Calculated properties

With DFT (LDA), we obtain for the neutral F interstitial in MgZn$_2$Te$_3$ [I-4m2, #119] (periodic cell with 30 atoms) a calculated largest gap near E$_F$ of 1.252 eV and a calculated highest occupied to lowest unoccupied eigenvalue gap of 0.000 eV. With DFT-PBEsol, we obtain for a neutral Te vacancy (site 4 of 4) in Pb6Sn2Se3Te5 [Amm2] (32-atom cell) a calculated highest occupied to lowest unoccupied eigenvalue gap of 0.000 eV.